## O vacancy with added H near the SiO2/Si(001) interface, z = 0.3 Å into Si, with z = 0 at interface 1
HSE06 results
remark: one site in one model; not checked against measurements
binding energy of H referenced to interstitial H (2.3 Å into the amorphous SiO2), Fermi energy at the VBM of Si, positive = bound: 0.58 eV
binding energy of H referenced to interstitial H (2.3 Å into the amorphous SiO2), Fermi energy at mid-gap of Si, positive = bound: 0.58 eV